DFT results

Task: estimate the TASK result for an O vacancy with added H near the interface of orthorhombic Hf0.5Zr0.5O2(100) on amorphous SiO2 (0.7 Å into the orthorhombic Hf0.5Zr0.5O2 from interface 1) (remark: one site in one model; one charge is only metastable; the same calculation in HSE06 missed its lab check).
Answer: (0/-1) charge transition level above the VBM of orthorhombic Hf₀.₅Zr₀.₅O₂ 5.23 eV